Calculated properties

According to HSE06, Se_O in bixbyite In2O3 (Ia-3, cubic) (charge +1, spin 1/2, about C1 symmetry, nucleus: Se with 1 O at 2.36 Å and 4 In at 2.42 to 2.90 Å, part of the defect and with the most spin) (remark: this charge is never the stable one; the isotropic part lacks core polarization; in a test radical the isotropic part was over 25% off the all-electron value) has an isotropic part of the ⁷⁷Se hyperfine interaction of 388 MHz and a ⁷⁷Se anisotropic HFCC A_dip (A∥ = A_iso + 2A_dip) of 224 MHz.